DFT results

According to N12, La$_6$PdIn$_2$ [P-62m] has a V/N of 31.0 A^3/atom.
At the r2SCAN+SOC level, Ca$_3$Pt$_4$Si$_2$(010) surface [C2/m] (4.2-Å-thick slab) shows a computed band-gap energy of 0.00 eV.
According to PET-OMAD-S (machine-learned potential), NbPd$_3$Zn$_2$ [P4/mmm] has an incompressibility of 167 GPa.
At the PET-MAD-S 1.6 (machine-learned potential) level, MgGaAlSe$_2$Te$_2$ [C2] shows an incompressibility of 34 GPa.
According to PET-OMat-S (machine-learned potential), a neutral Al-on-Mg antisite in MgGa2Al2 [I4/mmm] (45-atom cell, from the pure elements) has an energy of formation of 0.79 eV.
At the r²SCAN level, Ta$_2$WN$_3$(11-20) surface [P-6m2] (7.3-Å-thick slab) shows a workfunction of 4.71 eV.
According to r²SCAN, the (110) surface of VNi2Al [P4/mmm] (9.3 Å film) (remark: doubtful: the cells may be in different spin or electronic states, so their differences needn't come from the stated change) has a density of states within about 0.2 eV of the Fermi energy of 0.799 states/eV per atom.
According to PET-OMat-S (machine-learned potential), ZnCd$_3$Hg$_2$S$_6$ [P1] has an incompressibility of 53 GPa.